Computed values

HfZrN2 (space group P-6m2, #187) / DFT (PBE) / density of states within about 0.2 eV of the Fermi level: 0.272 states/eV per atom
GeSi2N4 (space group Pm, #6) / PBE0@PBE / calculated band gap: 5.76 eV